According to PBE0-D3(BJ), the gas-phase reaction Bi(NEtMe)3 → BiH(NEtMe)2 + MeN=CHMe has an imaginary frequency of the transition state (absolute value) of 643 cm-1, a d(C-H) of the breaking bond in the transition state of 1.386 Å, a d(Bi-N) of the breaking bond in the transition state of 2.642 Å and an interatomic distance between bismuth and hydrogen in the transition state, for the bond that forms of 2.050 Å. According to PBEsol + non-self-consistent spin-orbit coupling on rescaled r²SCAN geometries, an unsupported (110) film with a thickness of 2.24 nm, made of cubic W in No. 229 (10-layer slab) has a DOS at EF of 0.532 states/(eV atom). At the RPBE ΔSCF on r²SCAN+rVV10 geometries level, a C atom (bonded to H and 2 C; one of 5 alike) of intact adsorbed benzaldehyde on Mo(110) with one threefold-site O atom per two top-layer Mo atoms (2×1 periodicity) (surface coverage 0.89 nm⁻²) (remark: not checked against measurements) shows a core-level C 1s binding-energy shift (relative to C bonded to H and 2 C in gaseous benzaldehyde, 1.38 and 1.39 Å from its heavy neighbours, after adding the adsorbate-free surface's work function) of -1.82 eV. At the LAK + Landauer transport level, S substituting for Sc at the Σ11 (113)[1-10] symmetric tilt grain boundary in L12 Al3Sc (1.81 solute atoms per nm²) (remark: the same calculation in r2SCAN missed its lab check on pure metals' clean boundaries; may not be converged) shows an excess specific resistance relative to the clean boundary of 0.21 fΩ m², a resistance–area product (RA) of 1.98 fΩ m², a mean electron reflectivity of 53.1 % and a Landauer conductance per unit area of 0.2680 ×10¹⁵ S/m². At the ωB97M-V//ωB97X-D3(BJ) level, gaseous V(NH2)3 (name: triamidovanadium) shows a V 3d contribution to the hole orbital after ionisation without geometry relaxation of 82 %, a V 4s contribution to the hole orbital after ionisation without geometry relaxation of 12 % and a r_rms of the orbital vacated on vertical ionisation of 1.1 Å. According to r²SCAN ΔSCF on r²SCAN+rVV10 geometries, a surface Rh atom (bonded to H and 9 Rh; level with the adsorbate-free surface's top heavy atom; one of 3 alike) beside the adsorbed product of the step OH* → O* + H* (earlier: OH is adsorbed alone) on clean Rh(111) (surface coverage 1.01 nm⁻²) (remark: the product may have lower forms) has a Rh 3d5/2 binding energy (referenced to the Fermi level, calibrated to one measured line) of 306.82 eV, a ΔBE(Rh 3d5/2) vs. the substrate peak of -0.40 eV, an initial-state contribution to the Rh 3d5/2 core-level shift relative to the substrate peak of -0.44 eV and a final-state contribution to the Rh 3d5/2 core-level shift relative to the substrate peak of 0.04 eV. According to HSE06 on r²SCAN geometries, an O atom (bonded to 1 In, 1 Ga and 1 Zn; 3.41 Å from the defect) at interstitial H (charge -1; as H on metal; nearest metals In at 1.9 Å, Ga at 2.0 Å, Zn at 2.6 Å, Ga at 3.1 Å and Zn at 3.4 Å) in a-InGaZnO4 (remark: such values missed their lab check; a learned potential made the glass; usually not the lowest form at this charge; the sign means little, as η is near 1) has a ¹⁷O QCC (C_Q) of 3.80 MHz. According to DFT (PBEsol), interstitial B at the Σ7 (321)[-111] symmetric tilt grain boundary in CsCl-type RuAl (1 solute atom per 1.00 nm²) (remark: not checked against measurements) has a Δ(2γ_int) per solute atom in the Rice-Wang model, solute at its most stable site on either fracture surface (negative = embrittling) of -0.24 eV. According to PBE0-D3(BJ)/SMD//B3LYP-D4, the aqueous cleavage of the Si-O bond of Si(OSi(OH)3)(OH)2-OSi(OH)3 (a cluster model of SiO2) by water (3 additional explicit water molecules, pure water, associative mechanism) (remark: this method missed its lab check) has a Gibbs free energy barrier at 25 °C (largest rise from the reactants or any preceding minimum) of 85.7 kJ mol⁻¹ and a log10 of the Eyring rate constant per bond (s⁻¹) in pure water at 25 °C of -2.2. At the r²SCAN-D4//ωB97X-D3(BJ) level, the gas-phase dissociative electron attachment e⁻ + Si(vinyl)2 → Si(vinyl)⁻ + C2H3 (remark: not checked against measurements) shows a thermodynamic threshold energy at 0 K of 2.04 eV. At the HISS level, V_O defect in the interface region of a-Al2O3 on a-InGa3Zn2O8 (interface 1, depth 6.3 Å into a-InGa3Zn2O8, CN(Ga) = 1, CN(In) = 2, CN(Zn) = 1, Fermi energy at the a-InGa3Zn2O8 VBM, molecular O2 as reference) (remark: one site in one model; a lower structure may be missing; not checked against measurements) shows a formation energy (q = +2) of -3.73 eV. According to TASK on r²SCAN+rVV10 geometries, a shorted capacitor of wurtzite Al0.67Sc0.33N (0001) between Ti-ended TiN(111) electrodes (8 cation planes thick, ordered alloy with zigzag chains of the rarer cation, rock-salt TiN strained to fit the film, single domain, with 1/3 N added for each outermost cation at its top interface, polarized toward the top interface) (remark: not checked against measurements; the electrode is strained by up to 5.6%) has a Φn(top interface) − Φn(stoichiometric top interface) of -0.13 eV. According to ωB97X-D3(BJ), the transition state of the gas-phase reaction Ru(EtCp)2 + SiH(NH2)3 → RuH(EtCp) + Si(NH2)3(cyclo[C(CH2CH3)CHCHCHCH]) (singlet path; second reactant: a molecular model of a hydride on nitride; surface modeled: silicon nitride) (remark: another of the model's groups binds in the highest saddle, which may lie too low) has an unsigned imaginary frequency νi of 232 cm-1, a Ru–Si distance for the extra bond between the two reactants of 2.54 Å, a Mayer bond order of the additional Ru–Si bond between the two reactants of 0.34, a Ru–N distance for the extra bond between the two reactants of 2.15 Å, a Mayer bond order of the additional Ru–N bond between the two reactants of 0.43 and a net Hirshfeld charge on the first reactant moiety of 0.00 e. According to r²SCAN+rVV10, an adsorbed tantalum cluster of 5 atoms on graphene (no reaction with the surface) (remark: this method missed its lab check) has an energy of the heaped or upright form less the flat-lying form of -2.35 eV. At the r²SCAN+rVV10 level, acetylacetone in its enol form on bare Al(111) (coverage 0.91 × 10¹⁴ cm⁻², molecular state) shows an energy cost of deforming the surface to its adsorbed geometry of 0.32 eV, an E(adsorbate in adsorbed geometry) − E(relaxed free adsorbate) of 3.21 eV, an interaction energy (E_int) of the distorted fragments, adsorbate and surface of -4.64 eV and a ΔEc,nl on adsorption (nonlocal dispersion term) of -0.42 eV. According to rev-vdW-DF2, SiClF* -> SiF* + Cl* on δ-Ni2Si(100) with Ni termination, in the b < a < c setting has a Si–Cl distance in the transition state, breaking bond of 2.84 Å, a magnitude of the imaginary frequency at the transition state in the rigid-slab approximation of 56 cm-1, a net Bader charge on the adsorbate in the activated complex of -0.05 e and a ZPE difference between transition state and initial state of -0.02 eV. At the r2SCAN meta-GGA level, the silicon-silicon pair (Si_{Ga}–Si_{As}) in GaAs (charge 0, C3v symmetry, local vibrational mode: the 2nd highest of 4, 2-fold degenerate) shows a harmonic vibrational frequency of 389 cm-1, a harmonic frequency calculated in the 64-atom host supercell with one k-point of 395 cm-1 and a harmonic frequency with ³⁰Si replacing ²⁸Si at both Si sites of the defect of 378 cm-1. At the LAK on r²SCAN geometries level, a Ga atom (bonded to 4 O; 3.14 Å from the defect) at an O vacancy holding one H (charge +1; as H on metal; the missing O was bonded to 2 In and 2 Zn; nearest metals Zn at 1.8 Å, In at 2.2 Å, Zn at 2.6 Å, In at 3.1 Å and Ga at 3.1 Å) in In-Ga-Zn oxide (amorphous, 3:1:1 metal atomic ratio) (remark: such values missed their lab check; a learned potential made the glass) shows a quadrupole interaction constant C_Q of the ⁷¹Ga nucleus of 8.9 MHz. At the ωB97M-V//ωB97X-D3(BJ) level, gaseous c-C4F8 (name: octafluorocyclobutane) shows a weight of C-centered 2p orbitals in the relaxed anion's excess-electron orbital of 50 %, a weight of F-centered 2p orbitals in the relaxed anion's excess-electron orbital of 35 %, a weight of F-centered 2s orbitals in the relaxed anion's excess-electron orbital of 7 %, a residual weight of the relaxed anion's extra-electron orbital after projecting out the occupied free-atom shells of 8 % and an RMS radius of the excess-electron orbital in the relaxed anion of 1.8 Å. At the scalar-relativistic r²SCAN level, the helium–argon neutral-atom pair in isolation (lowest-energy electronic solution found) shows an ε_HOMO(R = 0.25 Å) of -2.42 eV, an ε_HOMO(R = 0.3 Å) of -3.21 eV, an ε_HOMO(R = 0.35 Å) of -3.72 eV, an ε_HOMO(R = 0.4 Å) of -3.88 eV, an ε_HOMO(R = 0.45 Å) of -3.86 eV and an ε_HOMO(R = 0.5 Å) of -3.77 eV. According to HSE06//r²SCAN+rVV10, fluorinated bixbyite In2O3(111), with 3.4 bridging F per nm², after adsorbing 1.1 HF per nm² (1.78 nm² cell) (remark: a rebuilt layer, which a real surface needn't reach) has an E_vac(modified) − E_vac(unmodified), each relative to the potential deep in the slab of -0.02 eV. At the HSE06 hybrid DFT level, the silver interstitial (Ag_{i}) in GaN (ground-state structure at each charge state q) (remark: not checked against measurements) shows a double donor level (2+/+) above Ev of 0.24 eV, a pressure derivative of the (+2/+1) level position above the valence-band maximum of -7 meV/GPa and a linear pressure coefficient of E_CBM − ε(+2/+1) of 45 meV/GPa. According to PBEsol ΔSCF on r²SCAN+rVV10 geometries, a C atom (bonded to 4 C) of intact adsorbed tBuCOOH on pristine TiN (100) facet (surface coverage 0.86 nm⁻²) (remark: its lab check passed, but had no case like this; at best metastable, as a reacted form is lower; the hole is probably overscreened in this small cell) has a C 1s binding energy (referenced to the Fermi level, calibrated to one measured line) of 286.19 eV. According to r²SCAN+rVV10, tricarbonyl(2,3-dimethylbutadiene)ruthenium adsorbed on a full inhibitor layer of acetic acid (bound by AcOH + NH2* → C2H3O2* + NH3; 4.3 per nm²), less one molecule per cell, on a-Si3N4 with an areal density of 4.3 per nm² for NH2 and 4.3 per nm² for NH (surface cell area 1.16 nm²) (remark: one patch of a glass that a learned potential made; the slab has a lower form) has a shortest O–Si distance between the molecule and the surface (O in the molecule, Si in the surface) of 3.02 Å, a height of the precursor Ru atom above the topmost heavy atom of the undisturbed layer of 1.3 Å and a Q_Bader(adsorbate) of -0.01 e. According to CCSD(T)//PBE0-D3(BJ), the gas-phase reaction P(OH)3 → P(OH)2 + OH (remark: not checked against measurements) has a ΔH_diss(298 K) of the bond of 440.1 kJ mol⁻¹. According to DFT-LDA, wurtzite AlN with Ca on 25% of the cation sites and Hf on 25% of the cation sites (stress-free, one quasi-random Al24Ca12Hf12N48 cell) has a c-axis longitudinal acoustic velocity with piezoelectric stiffening of 6.03 km s⁻¹. According to rev-vdW-DF2, the reaction CoH(PF3)4(g) + 2 SiH4(g) → CoSi2(s) + 4 PF3(g) + 9/2 H2(g) (remark: this method missed its lab check, putting depositions too far uphill) has a ΔE_elec of reaction of 0.30 eV, a ΔG at 200 °C with each gas at 1 bar of -3.64 eV, a ΔG at 300 °C with each gas at 1 bar of -4.38 eV and a ΔG at 400 °C with each gas at 1 bar of -5.11 eV. At the r²SCAN+SOC level, tetragonal Ru2Al3 in No. 139 (after r2SCAN structural relaxation) shows a Sharvin conductance per unit area through the (001) plane of 0.271 ×10¹⁵ S/m², a Sharvin conductance per unit area through the (100) plane of 0.486 ×10¹⁵ S/m², a Sharvin conductance per unit area through the (110) plane of 0.507 ×10¹⁵ S/m², a Sharvin conductance per unit area through the (101) plane of 0.479 ×10¹⁵ S/m² and a Sharvin conductance per unit area through the (111) plane of 0.504 ×10¹⁵ S/m². According to PBE0-D3(BJ)//ωB97X-D3(BJ), the gas-phase dissociative electron attachment e⁻ + AgS → Ag⁻ + S (remark: not checked against measurements) has a thermodynamic threshold energy at 0 K of 1.18 eV. At the a collision-limit estimate on ωB97M(2)//PBE0-D3(BJ) level, the gas-phase reaction Al(acnac)3 → Al(acnac)2 + acnac (acnac: 4-methylamino-3-penten-2-onato) (remark: not checked against measurements; the program warned about an electronic state) shows a log10(k∞,max/s⁻¹) at 200 °C of -25.9, a log10(k∞,max/s⁻¹) at 300 °C of -17.5 and a log10(k∞,max/s⁻¹) at 400 °C of -11.6. According to transition-state theory on optB88-vdW//r²SCAN+rVV10, MoF6 adsorbed on a full inhibitor layer of bis(dimethylamino)dimethylsilane (bound by SiMe2(NMe2)2 + H* → SiC4H12N* + C2H7N; 2.1 per nm²), less one molecule per cell, on a-SiO2 slab with 4.1 surface OH per nm² (surface cell area 1.45 nm²) (remark: not checked against measurements; its electronic state is in doubt; one patch of a glass that a learned potential made; the reference layer relaxed to a lower form; the slab has a lower form; with estimated vibrations) has an Arrhenius activation energy for molecular desorption (400 °C) of 0.47 eV, a decadic logarithm of the molecular desorption rate constant in s⁻¹ at 250 °C of 10.8, a decadic logarithm of the molecular desorption rate constant in s⁻¹ at 400 °C of 11.8 and a decadic logarithm of the molecular desorption rate constant in s⁻¹ at 550 °C of 12.4. According to optB88-vdW//rev-vdW-DF2, the breakup of surface-bound SiH2OCH(CH3)2 into surface-bound SiHOCH(CH3)2 and H fragments on (021)-oriented, Si-terminated C49 TiSi2 (crystal axes chosen so that a < c < b) (remark: the same calculation in rev-vdW-DF2 missed its lab check) has a reaction barrier measured from the adsorbed reactant of 0.52 eV.